Computed values

Q: What does rev-vdW-DF2 give for B adatom on Ru(0001) precovered with 23.9 B atoms per nm² (slab cell with a surface area of 1.59 nm²) (remark: the search may have missed a lower arrangement of the layer)?
A: The shortest B-B bond length at the adsorbate/surface interface is 1.72 Å and the shortest interfacial B–Ru bond, adsorbate B to surface Ru is 2.08 Å.